Computed values

Crystal, Space group, Theory, Formation enthalpy [eV/atom]
Sn2Zn2SeTe3, #166, DFT-PBEsol, -0.24
Ag2SiS3, #9, PET-OMat-S (machine-learned potential), -0.37